Computed values

When orthorhombic VCr2C2 (space group Cmcm) is calculated with r²SCAN, the magnetization M is 0.00 μB/atom.
When orthorhombic SrErAgSe3 (space group Cmcm) is calculated with r²SCAN+rVV10 (remark: 4f moments left out), the magnetization M is 0.00 μB/atom.